Simulation summary

reaction HfCp2Cl2* → Hf(cyclo[CCHCHCHCH])CpCl2* + H* on Hf/N-terminated HfN(100) | rev-vdW-DF2 (remark: this method missed its lab check; the barrier may be too low, as DFT didn't follow the whole path) | Ea from the adsorbed reactant 0.33 eV | energy of the activated complex relative to the reactant in the gas phase -1.43 eV
IrSi (space group Pnma), unsupported nanowire of diameter 1.05 nm with its axis along [010], made, longitudinal transport at 300 K, one 20-atom Ir₁₀Si₁₀ unit per period | PBEsol on rescaled r2SCAN geometries (remark: not checked against measurements; functionals differ widely on its moments; its moments gain little, and may vanish with more k-points) | ballistic conductance G with a rigid -0.2 eV shift of the Fermi level 4.84 G₀ | ballistic conductance G with a rigid -0.1 eV shift of the Fermi level 4.86 G₀ | ballistic conductance G with a rigid +0.1 eV shift of the Fermi level 6.30 G₀ | ballistic conductance G with a rigid +0.2 eV shift of the Fermi level 7.28 G₀